DFT results

With HSE06, we obtain for HfTi₃O₈ in C222, orthorhombic (remark: doubtful: it includes the strain energy of another functional's geometry) an energy of mixing from TiO2 and HfO2 in the I41/amd structure of 15.73 meV/atom.